| compound | space group | case | theory | remark | result | experimental value |
|---|---|---|---|---|---|---|
| RuSi | Pnma | - | HISS | - | volume 13.1 Å³ per atom | - |
| CuAl3Sb2Te2 | P-4m2, #115 | - | rev-vdW-DF2 | - | mean electron mass 0.09 electron masses | - |
| SnGeHfO6 | P312, #149 | - | HSE06 | - | calculated smallest direct gap 3.596 eV | - |
| CdZn3Se2Te2 | Cm, #8 | - | PBEsol | - | volume 26.5 Å³ per atom | - |
| ZrW3Se7Te | P3m1, #156 | - | r2SCAN+D3(BJ) | - | energy of formation -0.68 eV per atom | - |
| HfTiSe2Te2 | P3m1, #156 | - | LDA | - | volume 23.9 Å³ per atom | - |
| LiAlI4 | I-4, #82 | -1% equibiaxial strain in (100) | HSE06 | - | calculated smallest direct gap 4.955 eV; energy relative to the unstrained cell 0.272 meV/atom; mean in-plane stress, positive in tension -0.108 GPa | - |
| RbNaPtC2 | P3m1 | - | HSE06 | - | calculated band gap 1.32 eV | - |
| MoRhCu2 | P4/mmm | - | WC | - | calculated band gap 0.00 eV | - |
| BaMgCu2 | R3m, #160 | - | PBEsol | - | resistivity at 300 K 24.1 μΩ cm | - |
| InGaAs2 | Pmn21, #31 | - | PBEsol | - | volume 25.3 Å³ per atom | - |
| MgZnO2 | P4/mmm, #123 | uniaxial strain ε = +0.5% along [110] | HSE06 | - | calculated band gap 3.42 eV | Mg0.5Zn0.5O (alloy): band gap = 4.5 eV (film, metastable solid solution) |
| MgTl2ZnF6 | Fm-3m, #225 | - | PBEsol | - | volume 13.7 Å³ per atom | - |
| B2BrI5 | Pm, #6 | under 6 GPa pressure | optB88-vdW | without LO-TO splitting | top optical phonon 739 cm⁻¹ | - |
| Rb2LiInF6 | Fm-3m, #225 | - | PBEsol | - | calculated band gap 5.50 eV | - |
| TeSe2 | R-3m, #166 | - | r2SCAN+D3(BJ) | without LO-TO splitting | top optical phonon 222 cm⁻¹ | - |